Simulation summary

B2NP [P3m1], (11-20) surface, 8.7 Å film
functional: DFT-PBE
surface energy: -0.17 J m⁻²

Ti2HfCN2 (10-10) [P-3m1], 5.4-Å-thick slab
functional: optB88-vdW
remark: doubtful: it includes the strain energy of another functional's geometry
surface energy: 3.31 J m⁻²

Hg2STe (11-20) [R3m], 6.5-Å-thick slab
functional: PET-MAD-S 1.6 (machine-learned potential)
surface energy: 0.18 J m⁻²

Ni3Cd2Sn2 [C2/m], (001) surface, 9.8 Å film
functional: DFT-r2SCAN
remark: doubtful: it includes the strain energy of another functional's geometry
surface energy: 0.97 J m⁻²